Computed values

RPBE//r²SCAN+rVV10 run on low-cristobalite SiO₂(101) surface with 4.9 F per 100 Å², etch step (*O)2SiF2 + HCl(g) → (*O)SiClF2 + *OH (HCl breaking the Si-O back bond; once the site has reacted with 1 HF), 1.63 nm² surface cell (remark: not checked against measurements) finished: adsorption energy before reaction (negative if bound) = 0.11 eV, reaction energy (from the separated reactants to the product) = 0.78 eV, reaction energy (from the separated reactants to the product, at the best site found) = 0.19 eV
harmonic transition-state theory on rev-vdW-DF2 run on reaction cyclo[CH2CH2CH2CHCHCH]* → chd* + H* on Si-terminated C49-TiSi2(021) (axes a < c < b), chd: 1,3-cyclohexadiene (remark: this method missed its lab check on barriers) finished: log10 of the backward rate constant in s⁻¹ (300 °C, per site at unit coverages) = 4.9
HSE06-D3(BJ)//r²SCAN+rVV10 with a ωB97M-V cluster correction run on fluorine-passivated Si(100)-2×1 surface with one fluorine atom on each dimer atom, etch step (*Si)2SiF2 + H2O(g) → (*Si)SiF2(OH) + *SiH (H2O breaking the Si-Si back bond; once the site has reacted with 1 F2), 1.18 nm² surface cell (remark: not checked against measurements) finished: adsorption energy before reaction (negative if bound) = -0.50 eV, reaction energy (from the separated reactants to the product) = -1.09 eV
LAK run on RhScSi₂ (Pnma), r²SCAN geometry, b < a < c setting finished: ballistic conductance per area (across the (001) plane) = 0.0924 ×10¹⁵ S/m², ballistic conductance per area (across the (100) plane) = 0.182 ×10¹⁵ S/m², ballistic conductance per area (across the (010) plane) = 0.270 ×10¹⁵ S/m², ballistic conductance per area (across the (110) plane) = 0.256 ×10¹⁵ S/m², ballistic conductance per area (across the (101) plane) = 0.163 ×10¹⁵ S/m², ballistic conductance per area (across the (011) plane) = 0.251 ×10¹⁵ S/m²
rev-vdW-DF2 run on Ir(CH2CHCHCH2) adsorbed on Ir(211) finished: shortest bond from adsorbate Ir to surface Ir = 2.55 Å, shortest bond from adsorbate C to surface Ir = 2.15 Å, Ir-C bond length within the adsorbate = 2.08 Å, longest C-C bond length within the adsorbate = 1.49 Å
r²SCAN+rVV10 run on single Zr adatom on a free-standing pristine 1T-TiS₂ monolayer, in its adsorbed configuration finished: Bader charge of Zr = 1.73 e, Hirshfeld moment of Zr = 0.41 μB, net spin moment = 1.01 μB, shortest Zr-S distance = 2.34 Å, shortest Zr-Ti distance = 3.20 Å
ωB97X-D3(BJ) run on the gas-phase reaction Al(CH3CH(CH3)O)(CH3)2 + SiH(NH2)3 → AlH(CH3)2 + Si(NH2)3(OCH(CH3)2), second reactant: a molecular model of a hydride on nitride; surface modeled: silicon nitride finished: Al-O distance (reacting bond in the first reactant) = 1.70 Å, Al-O Mayer bond order (reacting bond in the first reactant) = 1.14, Hirshfeld charge on the Al in the first reactant = 0.61 e, Si-H distance (reacting bond in the second reactant) = 1.49 Å, Si-H Mayer bond order (reacting bond in the second reactant) = 0.95, Hirshfeld charge on the Si in the second reactant = 0.42 e
r²SCAN-D4//ωB97X-D3(BJ) run on intermediate species in the vapor-phase ligand exchange of Hf(CH₃O)₄ with AlH₃ producing HfH(CH₃O)₃ and AlH₂(CH₃O), singlet, with both the reactant and the product bonds (remark: not checked against measurements) finished: enthalpy at 298 K relative to the separated reactants = -160.2 kJ/mol
RPBE run on asymmetric 26.5° grain boundary (7 -12 4)/(-13 -6 2) (Σ19) in bcc Mo (remark: not checked against measurements) finished: grain boundary energy = 1.4 J/m²
scalar-relativistic LDA run on an isolated pair of neutral N and K atoms, lowest electronic state found, relative to the separate atoms (remark: not checked against measurements) finished: interaction energy (0.1 Å apart) = 9881.7 eV, interaction energy (0.125 Å apart) = 6943.9 eV, interaction energy (0.15 Å apart) = 5132.5 eV, interaction energy (0.2 Å apart) = 3053.8 eV, interaction energy (0.25 Å apart) = 1932.6 eV, interaction energy (0.3 Å apart) = 1281.0 eV
r²SCAN+rVV10//rev-vdW-DF2 run on reaction cyclo[C(CCH2)CHCHCHCH]* → cyclo[C(C)CHCHCHCH]* + CH2* on Ni-terminated δ-Ni2Si(100) (axes b < a < c) (remark: the same calculation in rev-vdW-DF2 missed its lab check) finished: activation barrier from the adsorbed reactant = 1.24 eV, energy of the transition state relative to the gas-phase reactant = -2.10 eV
DD-RSH-CAM run on beta-MoSi2 (P6222), Sn on Si's site (remark: this method missed its lab check) finished: only stable charge = 0.00 e
HSE06-D3(BJ)//r²SCAN+rVV10 run on amorphous TiO₂ with 4.1×10¹⁴ OH/cm², reaction O-H* + Hf(NMe2)4 → O-Hf(NMe2)3* + HNMe2 (Hf(NMe2)4 = tetrakis(dimethylamido)hafnium) at a full inhibitor layer of butanethiol (bound by BuSH + OH* → C4H9S* + H2O; 2.7 per nm²), 1.46 nm² supercell (remark: not checked against measurements; a surface atom is drawn up, over an unknown barrier; one patch of a glass that a learned potential made) finished: reaction energy (from the separated reactants to the adsorbed products) = -1.94 eV, reaction energy (from the separated reactants to the separated products) = -1.16 eV
PBE0-D3(BJ) on r²SCAN+rVV10 geometries run on low-k organosilicate glass (SiCOH) with a 2:3 CH3:Si ratio (Si₂₇C₁₈O₄₅H₅₄ supercell), one CO molecule, in the limiting constriction of one cell, whose centre lies 2.22 Å from the nearest atom of the undistorted network, shortest contact 2.38 Å for C···H (remark: not checked against measurements; the glass is a bond-switching model; a lower path may be missing; the top is approximate, as no saddle converged) finished: barrier to permeation (highest point of the easiest path through the glass, relative to the free gas) = 0.02 eV, barrier to diffusion (highest point of the easiest path through the glass, relative to the lowest site) = 0.33 eV
r²SCAN run on beta-Si3N4 (P63/m), S on N's site, on the N site with 3 Si neighbours at a mean 1.74 Å, net spin 0 μB at charge -1 and 1 μB at charge -2, in a metastable form at charge -1 (remark: it has rearranged away from the named sites; one charge is never the lowest (negative U)) finished: mass-weighted displacement ΔQ between the charge states (-1/-2) = 3.75 amu^½ Å, largest displacement of an atom between the charge states (-1/-2) = 0.49 Å
PBEsol on HSE06 geometries run on 3C-SiC, vacancy–O complex (V_{Si}–O_{C}), 3C polytype, charge +1, spin 3/2, about C3v symmetry, nucleus: Si with 4 C at 1.84 to 1.89 Å, 1.84 Å from the atom with the most spin, mean of 6 alike (remark: a state with opposed spins is lower; not HSE06's ground state) finished: net spin on the atom (in its Voronoi cell) = 0.016 electrons
transition-state theory on rev-vdW-DF2//r²SCAN+rVV10 run on W (110), bare, reaction Hf(NMe2)4 → Hf(NMe2)3* + NMe2* (Hf(NMe2)4 = tetrakis(dimethylamido)hafnium), supercell area 1.13 nm², p_gas = 10 Pa (remark: this method missed its lab check on sticking probabilities; a higher saddle may lie on the way; with estimated vibrations) finished: log10 of the rate constant of the reaction from the adsorbed state in s⁻¹ (250 °C) = 8.8
HSE06 ΔSCF on r²SCAN+rVV10 geometries run on hydroxylated (1̄11) surface of monoclinic HfO₂ with 2.3 terminal and 2.3 bridging OH groups per nm², Cl atom (in C3H7Cl2Si; bonded to Si; accepting an H bond from O) of reacted Si(nPr)Cl3 (split into C3H7Cl2Si (on Hf and O) and Cl (on Hf)), θ = 0.76 nm⁻² (remark: not checked against measurements; other products may be lower) finished: core-level Cl 2p3/2 binding-energy shift (relative to Cl bonded to Si in gaseous Si(nPr)Cl3) = -1.03 eV
r²SCAN run on polar orthorhombic (Pca2_1) Hf₀.₅Zr₀.₅O₂, Gd on 6.25% of cation sites, Si on 3.12% of cation sites, compensating O vacancies on 1.56% of O sites, stress-free boundary conditions, one quasirandom Zr₁₅Hf₁₄Gd₂SiO₆₃ simulation cell, whole-cell polarization switching that swaps polar and spacer layers (remark: not checked against measurements; includes an atom's hop to another site) finished: switching barrier = 30.4 meV per formula unit, energy of the reversed state relative to the start, with the dopants left in place = 21.8 meV per formula unit, spontaneous polarization (half the charge switched along c) = 40.7 μC/cm²
ωB97M-V//ωB97X-D3(BJ) run on gaseous CF2BrI, name: bromodifluoroiodomethane (remark: not checked against measurements) finished: vertical electron affinity = 0.31 eV, adiabatic electron affinity = 1.50 eV, anion vertical detachment energy = 2.84 eV
DD-PBE0 on HSE06 geometries run on GaN, Mn dopant on a Ga site, charge +2, spin 1, about C3v symmetry, nucleus: Ga with 4 N at 1.94 to 1.95 Å, 5.51 Å from the atom with the most spin, mean of 3 alike finished: quadrupole coupling eQVzz/h of ⁶⁹Ga = -2.67 MHz, net spin on the atom (in its Voronoi cell) = 0.000 electrons
HSE06 ΔSCF on r²SCAN geometries run on ZnO, vacancy–Li complex (V_{O}–Li_{Zn}), charge +1, atom: Zn with 3 O at 1.89 to 1.90 Å, 2.4 Å from the defect (remark: such values missed their lab check, which had only other elements) finished: core-level Zn 2p binding-energy shift (relative to the perfect crystal) = 1.48 eV
r²SCAN on PBEsol geometries run on Al (Fm3̄m), randomly placed interstitial H atoms, 5.8 defects per 100 lattice sites finished: density of states at the Fermi level = 0.36 states/(eV atom)
r²SCAN ΔSCF run on zircon-type HfSiO₄, Sn dopant on a Hf site, charge 0, atom: Si with 4 O at 1.62 to 1.63 Å, 3.6 Å from the defect (remark: such values missed their lab check; the frozen core may make Si's shifts 10 to 20% too large) finished: core-level Si 2p binding-energy shift (relative to the perfect crystal) = 0.07 eV, initial-state part of the Si 2p shift (relative to the perfect crystal) = 0.08 eV, final-state (screening) part of the Si 2p shift (relative to the perfect crystal) = -0.01 eV